Simulation summary

[RPBE on r²SCAN geometries] tetragonal tungsten disilicide [I4/mmm], magnesium diffusing interstitially (remark: not checked against measurements; may not be converged with the cell's size): solution energy at the highest saddle point, relative to bulk Mg = 8.89 eV